| Compound | Symmetry | Functional | Density [g/cm³] | Energy above competing phases [meV/atom] | Cohesive energy [eV/atom] | States at Fermi level [per eV per atom] |
|---|---|---|---|---|---|---|
| Sr3Ir8Ge7Si | P4mm | r2SCAN meta-GGA | 10.55 | 81 | 5.56 | 0.29 |